LiMnNpS4 [C2/c, #15] / r2SCAN shifted to the HSE06 gap / index of refraction at 589 nm for light polarized 3° from the c-axis 1.86 / n_b(589 nm) 2.57 / principal refractive index at 589 nm (axis close to the bc-plane normal) 2.56
Ag2BiScS4 [P2/m] / r2SCAN shifted to the HSE06 gap + spin-orbit coupling / principal refractive index at 589 nm (axis close to the bc-plane normal) 3.94 / n_b(589 nm) 4.60 / index of refraction at 589 nm for light polarized 9° from the c-axis 5.00